Computed values

Crystal & System & Method & Remark & net GPC (Cu, 100 °C) [atoms/nm²] & net GPC (Cu, 300 °C) [atoms/nm²] \\
\hline
thermal ALD of Cu on Cu(111) from [Cu(Me-amd)]2, then O3, then H2 & doses: 10 Pa for 2 s then 100 Pa for 10 s then 100 Pa for 10 s, with 5 s purges, Me-amd: N,N'-dimethylacetamidinate & a mean-field microkinetic model on r2SCAN+rVV10//rev-vdW-DF2 (worse than guessing on published processes) & this model missed its lab check; the precursor already loosens a ligand as it lands; the model has no sink for the precursor's carbon, so any that stays limits growth; saturation is unsure, as dense layers rebuild the surface; unlimited, CVD-like growth from an endless supply of gas & 5.2 & 40000 \\